First-principles data

1. Mg₂Ni₃P (space group R3̄m): r2SCAN ΔEf -0.5 eV atom⁻¹
2. RbGa₅ (space group Pmn2₁): r2SCAN+rVV10 ΔEf 0.0 eV atom⁻¹
3. LiIn₂AsSe₂ (space group I4̄m2): r2SCAN+rVV10 ΔEf -0.8 eV atom⁻¹
4. SmBr₃ (samarium(III) bromide) (space group Cmcm): r2SCAN+rVV10 ΔEf -2.2 eV atom⁻¹ [measured: formation enthalpy = -216 kcal/mol (298 K)]